formula  symmetry  method  result
TiCoMg30O32  #123  r²SCAN+U  average QTAIM charge of Mg 1.74 e; average QTAIM charge of Co 0.72 e; average QTAIM charge of Ti 1.97 e; average QTAIM charge of O -1.72 e
AuNa2  #140  DFT (r2SCAN)  density of states at the Fermi energy 0.29 per eV per atom